| Compound | Space group | System | Method | Remark | Result |
|---|---|---|---|---|---|
| ordered Sn0.4Ge0.6Se0.2Te0.8 | Imm2 | (010) slab, 12.0 Å film | r2SCAN meta-GGA | - | ionization energy 3.85 eV |
| Cu2ZnGeTe4 | I-42m | tin atom occupying a germanium lattice site (SnGe), 1 in 4 | SevenNet-0 (machine-learned potential) | - | substitution energy -0.27 eV |
| In2Al5P4Sb3 | Cm | - | HSE06 hybrid DFT | - | computed maximum gap around the Fermi energy 1.121 eV; computed E_LUMO − E_HOMO 1.121 eV |
| ordered In0.6Ga0.4As0.3P0.5Sb0.2 | Cm | - | MS0 | doubtful: it includes the strain energy of another functional's geometry | mixing enthalpy with respect to R3m In3Ga2P4Sb and R3m In3Ga2As4Sb 6.130 meV per atom |
| Mo2Ru3Co3 | Amm2 | - | r2SCAN meta-GGA | - | a 4.195 angstrom; cell parameter along the b axis 5.314 angstrom; c 9.126 angstrom |
| Hf5In3 | P4/mmm | (110) slab, 4.3 Å film | r2SCAN meta-GGA | doubtful | DOS near EF (about ±0.2 eV) 1.135 states/eV per atom |
| rhombohedral LaCuO3 | - | rhenium atom occupying a copper lattice site (ReCu), 1 in 8 | r2SCAN meta-GGA | - | a 5.601 angstrom; c 13.28 angstrom; mean distance between the dopant and its 6 nearest neighbours 1.864 angstrom; relative change in volume per atom 5.047 % |
| Ir4NbSn7 | Amm2 | middle pair | MACE-MPA-0 (machine-learned potential) | - | pair association energy (negative favors association) -0.146 eV |
| ScIrNiIn | F-43m | neutral Ni-on-Sc antisite, 32-atom cell, from the pure elements | r2SCAN meta-GGA | - | formation enthalpy 2.44 eV |
| ZrAuGaSn | Pmmm | aluminum atom occupying a gallium lattice site (AlGa), 1 in 8 | HSE06 hybrid DFT | - | DOS near EF (about ±0.4 eV) 0.349 states/eV per atom |
| Ti4SnPN2 | P-6m2 | - | r2SCAN+rVV10 | - | DOS near EF (about ±0.4 eV) 0.513 states/eV per atom |
| La2Ir2Pt2P3 | I-4m2 | - | r2SCAN+SOC | - | DOS near EF (about ±0.2 eV) 0.374 states/eV per atom |
| RuCo | P3m1 | Ir substituting for Co (site 3 of 5), 6.67% Ir | DFT (PBEsol) | - | DOS near EF (about ±0.4 eV) 1.109 states/eV per atom; spin polarization near the Fermi level -4.78 %; net magnetic moment of the simulation cell (spin only) 16.45 μB; largest atomic spin magnetic moment 1.462 μB |
| Ga2AlB2As5 | R3m | (11-20) slab, 5.6 Å film | HSE06 hybrid DFT | doubtful: it includes the strain energy of another functional's geometry | surface energy σ 0.65 J m-2 |
| V3Mo | Fm-3m | (110) slab, 6.4 Å film | HISS | doubtful: it includes the strain energy of another functional's geometry | surface energy σ 2.98 J m-2 |
| TaW2Mo | Fm-3m | - | PET-OMAD-S (machine-learned potential) | - | min. optical phonon freq. at Γ (imag. as negative) 161.5 cm-1 |
| MnNi2Al4 | R-3m | silver atom occupying a nickel lattice site (AgNi), 1 in 8 | DFT-LDA | doubtful: it includes the strain energy of another functional's geometry | substitution energy 1.40 eV |
| VMo2 | Cmcm | (001) surface, 13.0 Å film | DFT (PBEsol) | - | WF 4.62 eV |
| HfRh4Zn2Si | P4/mmm | antimony atom occupying a silicon lattice site (SbSi), 1 in 4 | MACE-MPA-0 (machine-learned potential) | - | substitution energy 1.25 eV |
| Tl2Pd3Se4 | Fmmm | In substituting for Tl, 1 in 8 | HSE06 hybrid DFT | - | computed maximum gap around the Fermi energy 0.801 eV; computed E_LUMO − E_HOMO 0.801 eV |
| WC-type HfS | P-6m2 | Cl substituting for S, 1 in 18 | AM05 | - | DOS near EF (about ±0.4 eV) 0.259 states/eV per atom |
| rhombohedral Ni3Se2 | - | (10-10) slab, 8.6 Å film | HSEsol | - | DOS near EF (about ±0.2 eV) 0.284 states/eV per atom |
| Ba2Sc2O5 | P4/mmm | - | HSE06 hybrid DFT | - | computed maximum gap around the Fermi energy 2.976 eV; computed E_LUMO − E_HOMO 2.976 eV |
| Ag6AsPO6 | R3 | - | MACE-MPA-0 (machine-learned potential) | - | modulus of rigidity (Hill average) 16.53 GPa; E_Hill 45.85 GPa; maximum zone-centre vibrational frequency of the computational cell 783.5 cm-1; mixing enthalpy with respect to R3c Ag3AsO3 and R3c Ag3PO3 1.539 meV per atom; polycrystalline Poisson's ratio ν (Hill average) 0.387; polycrystalline longitudinal elastic wave velocity vl 3.577 km s⁻¹ |